Q: What does LAK on r2SCAN geometries give for an O atom (bonded to 1 In and 3 Zn; 2.43 Å from the defect) at an O vacancy (charge +2; the missing O was bonded to 1 Ga and 2 Zn; nearest metals Zn at 2.1 Å, Zn at 2.3 Å, Ga at 2.9 Å, Zn at 3.1 Å and Zn at 3.2 Å) in amorphous phase of In-Ga-Zn-O with 1:1:4 cation stoichiometry (remark: such values missed their lab check; a learned potential made the glass)?
A: The quadrupole coupling C_Q of ¹⁷O is 2.49 MHz.

Q: What does r2SCAN+rVV10 give for an N atom (in C11H25HfN3; bonded to 2 C and Hf) of reacted HfCp(NMe2)3 (turned into C11H25HfN3 (with H2 from the slab, on O)) on hydroxyl-covered β-Ga2O3(010) slab with 5.8 terminal and 5.8 bridging OH per nm² of surface (0.73 nm⁻² coverage) (remark: other products may be lower)?
A: The bond length N-C is 1.45 Å, the bond length N-Hf is 2.08 Å and the height above the adsorbate-free surface's top heavy atom is 3.2 Å.

Q: What does r2SCAN+rVV10 give for an adsorbed In monomer on ML 1T-ZrS2 (remark: this method missed its lab check on metal adatoms; may depend on the cell and k-mesh)?
A: The adsorption energy from the free atom (negative if bound) is -2.506 eV.

Q: What does DFT-r2SCAN give for an O atom (bonded to 2 In and 1 Ga; to 2 In, 1 Ga and 1 Zn without the defect; 3.21 Å from the defect) at an O vacancy (charge +2; the missing O was bonded to 2 Ga and 1 Zn; nearest metals Ga at 2.2 Å, Zn at 2.5 Å, Ga at 2.9 Å, Ga at 3.0 Å and Ga at 3.2 Å) in amorphous phase of In-Ga-Zn-O with 1:4:1 cation stoichiometry (remark: such values missed their lab check; a learned potential made the glass; includes a lasting rearrangement of the glass)?
A: The quadrupole coupling C_Q of ¹⁷O is 3.78 MHz and the field-gradient asymmetry η is 0.41.

Task: estimate the LAK with a full core hole on r2SCAN geometries result for an O atom (neighbours Ga at 1.87 Å (which has 4 O), Zn at 2.06 Å (4 O), Ga at 2.18 Å (5 O), In at 2.23 Å (5 O)) in amorphous InGaZnO4 (cooled at 270 K/ps) (defect-free, quenched sample 5, 1 eV broadening, energy scale calibrated to ZnO's measured peak) (remark: not checked against measurements; a learned potential made the glass).
Answer: peak cross-section of the O K-edge absorption (1st of 2 peaks) 1.17 Mb and peak cross-section of the O K-edge absorption (2nd of 2 peaks) 0.74 Mb

Task: estimate the r2SCAN+rVV10 result for a C atom (in C7H11NTi; bonded to H, 2 C and Ti; one of 5 alike) of the adsorbed product of the step O-H* + O-Ti(C5H5)(NMe2)2* → (O)2Ti(C5H5)(NMe2)* + HNMe2 (earlier: TiCp(NMe2)3 binds at O-H and loses NMe2 as HNMe2) on hydroxylated anatase TiO2(001), with 4.7 terminal OH per nm² (coverage 0.78 per nm²) (remark: the real surface's full reconstruction is left out; the product may have lower forms).
Answer: bond length C-H 1.08 Å, shortest bond length C-C 1.41 Å, longest bond length C-C 1.42 Å, bond length C-Ti 2.37 Å and height above the adsorbate-free surface's top heavy atom 2.9 Å

Task: estimate the DFT-r2SCAN result for the complex formed by Sn incorporated on the Hf sublattice and Sn incorporated on the Hf sublattice in m-HfO2 (charge -2, atom: Sn with 7 O at 2.16 to 2.63 Å, part of the defect).
Answer: Bader charge of Sn (ground state) 1.54 e

Q: What does DFT-r2SCAN give for N_Si at the Si core of the 90° Shockley partial dislocation in SiC (F-43m, cubic) (Burgers vector 1/6⟨112⟩, line along ⟨110⟩, glide plane (111), core structure: glide set, with the double-period reconstruction, one defect per 12.3 Å of line) (remark: this method missed its lab check in Si; the core shifts or is rebuilt, so it depends on the defects' spacing)?
A: The binding energy to the dislocation (positive if they attract, Fermi level 0.52 eV above the valence band) is 2.94 eV and the binding energy to the dislocation (positive if they attract, Fermi level 1.72 eV above the valence band) is 3.55 eV.

Q: What does DFT-r2SCAN give for TiAl (P4/mmm) (L10 structure, in compression along [110], other stresses relaxed) (remark: past the first instability in r2SCAN)?
A: The distance between the Ti-Ti neighbours that the load stretches most (at 26% compressive strain) is 2.918 Å, the distance between the Ti-Ti neighbours that the load stretches most (at 28% compressive strain) is 2.937 Å and the distance between the Ti-Ti neighbours that the load stretches most (at 30% compressive strain) is 2.940 Å.

Q: What does ωB97X-D3(BJ) give for gaseous Fe(CO)4(N2) (name: tetracarbonyl(dinitrogen)iron)?
A: The Hirshfeld charge on the Fe atom is -0.06 e, the least positive Hirshfeld charge on one carbonyl ligand is -0.03 e, the most positive Hirshfeld charge on one carbonyl ligand is 0.03 e and the Hirshfeld charge on the dinitrogen ligand is 0.11 e.

Q: What does PBE0-D3(BJ)/SMD//B3LYP-D4 give for HF-induced Ti–O bond scission in Ti(OH)3-OSi(OH)3 (a cluster representing titanium silicate) in water (3 extra explicit H2O, [etchant] = 1 M, incoming ligand coordinates to the metal first) (remark: this method missed its lab check; the change with temperature is unreliable; the metal has fewer neighbors than in many solids, so may react far more easily than its film; the metal may hold too few waters; ωB97M-V's barriers on metals are below measured ones; forms with a further bridge, which can be much lower, were left out)?
A: The log10 of the Eyring rate per bond in s⁻¹ (80 °C, 1 mol/L of etchant) is 6.7.

Task: estimate the LAK on r2SCAN geometries result for an In atom (bonded to 5 O and 1 H; to 6 O without the defect; 2.09 Å from the defect) at interstitial H (charge -1; as H on metal; nearest metals Ga at 1.8 Å, In at 2.1 Å, In at 2.4 Å, In at 3.3 Å and Ga at 3.5 Å) in amorphous oxide of In and Ga in the atomic ratio 1:2 (remark: such values missed their lab check, which had only other elements; a learned potential made the glass; usually not the lowest form at this charge; includes a lasting rearrangement of the glass).
Answer: quadrupole coupling C_Q of ¹¹⁵In -229 MHz

Q: What does DFT-r2SCAN give for Zr on Si's site next to a vacancy of Si in α-quartz SiO2 (P3221) (net spin 0 μB at charge -2 and 1 μB at charge -3, in a metastable form at charge -2) (remark: it has rearranged away from the named sites; the same atoms are lower as another defect; one charge is never the lowest (negative U); an unsure charge correction)?
A: The mass-weighted displacement ΔQ between the charge states (-2/-3) is 8.36 amu^½ Å and the largest displacement of an atom between the charge states (-2/-3) is 0.86 Å.

Q: What does DFT-r2SCAN give for an In atom (bonded to 4 O and 1 H; to 6 O without the defect; 1.92 Å from the defect) at an O vacancy holding one H (charge -1; as H on metal; the missing O was bonded to 3 In and 1 Ga; nearest metals Ga at 1.8 Å, In at 2.2 Å, In at 2.4 Å, In at 2.5 Å and Ga at 3.4 Å) in amorphous In-Ga-Zn oxide (In:Ga:Zn = 2:1:2) (remark: not checked against measurements; a learned potential made the glass; it may ionize in a larger cell; metals trap two of the electrons, and in HSE06 such forms are almost never as stable as charge +1; without the cell's charged background, about 0.2 eV higher per unit of positive charge; with the core hole its sign may differ)?
A: The initial-state In 1s binding-energy shift (relative to its element's mean in the defect-free film) is -0.39 eV and the initial-state In 1s binding-energy shift (relative to the same atom without the defect) is 0.12 eV.

Task: estimate the HSE06 on r2SCAN geometries result for the nearest metal to an H on metal at an O vacancy holding one H (charge +1) in amorphous phase of In-Ga-Zn-O with 1:3:6 cation stoichiometry (remark: such values missed their lab check; a learned potential made the glass; some sites include a lasting rearrangement of the glass).
Answer: size of the quadrupole coupling C_Q of ⁶⁷Zn (mean over 9 sites where that is Zn) 25.5 MHz, size of the quadrupole coupling C_Q of ⁶⁷Zn (lowest of 9 sites where that is Zn) 14.3 MHz, size of the quadrupole coupling C_Q of ⁶⁷Zn (highest of 9 sites where that is Zn) 59.3 MHz, scatter (1σ) of the size of the quadrupole coupling C_Q of ⁶⁷Zn (over 9 sites where that is Zn) 14.0 MHz, size of the quadrupole coupling C_Q of ⁷¹Ga (mean over 13 sites where that is Ga) 16.7 MHz and size of the quadrupole coupling C_Q of ⁷¹Ga (lowest of 13 sites where that is Ga) 8.0 MHz

Task: estimate the r2SCAN ΔSCF on r2SCAN+rVV10 geometries result for an F atom (bonded to Si of the surface; F-surface Si 1.61 Å) of reacted XeF2 (split into Xe (with no bond to the surface) and 2 × F (on Si)) on clean Si0.5Ge0.5(100)-p(2×2) with buckled dimers (0.82 nm⁻² coverage) (remark: its lab check passed, but had no case like this; one random arrangement of the alloy; other products may be lower).
Answer: core-level F 1s binding energy (from the vacuum level of the adsorbate-free surface, calibrated to one measured line) 690.39 eV